Formula & Space group & System & Method & Remark & Result \\
\hline
Ti3CN2 & Cmcm & (110) surface, 8.0 Å film & DFT (PBEsol) & - & work function 3.72 eV \\
L12 CrNi3 & Pm-3m & Mo substituting for Cr, 1 in 8 & DFT (PBEsol) & - & substitution energy -0.02 eV \\
InSrN & - & film with its surfaces parallel to the (100) planes, about 10 Å thick (on the ordered crystal's own axes), with Li for the outermost In & rev-vdW-DF2 & - & work function 2.57 eV \\
MoTi$_2$Ba$_3$O$_9$ & P$\bar{3}$m1 & - & PBEsol+DMFT & - & largest lasting moment of a d shell in the paramagnet 1.489 μB; largest instantaneous moment of a d shell 2.038 μB \\
InAgSeTe & R3m & - & r2SCAN meta-GGA & - & density of states within about 0.4 eV of the Fermi level 0.252 states/eV per atom \\
(10$\bar{1}$0) SnCdRb$_2$Cl$_6$ surface & R$\bar{3}$ & 6.6 Å film & rVV10 & - & electron affinity 3.37 eV \\
Pt$_3$V$_2$Se$_5$Te$_5$ & Cm & atomically thin sheet, 1 layer & HISS & - & net magnetic moment 0.14 μB per atom \\
YPdAl & Pnma & neutral Al interstitial, 24-atom cell & TM & - & density of states within about 0.4 eV of the Fermi level 0.556 states/eV per atom \\
PdRh$_5$Se$_8$ & F222 & S on the Se site (S$_{Se}$) (next to 1 Pd and 3 Rh), 1 in 16 & r2SCAN meta-GGA & - & substitution energy -0.14 eV \\
Zn$_3$LaSi & I4mm & neutral Zn vacancy (V$_{Zn}$) (4-fold site), 25-atom cell, from the pure elements & HSE06 hybrid DFT & doubtful: it includes the strain energy of another functional's geometry & formation energy 1.43 eV \\
(11$\bar{2}$0) Zn$_2$Au$_2$LaMg surface & P$\bar{3}$m1 & 6.7 Å film & r2SCAN meta-GGA & - & surface energy 1.11 J/m² \\
Ni$_3$CoTi$_4$Si$_4$ & Pm & - & r2SCAN meta-GGA & - & mean distance from Co to its 4 nearest neighbours 2.293 Å; mean distance from Ni to its 4 nearest neighbours 2.312 Å \\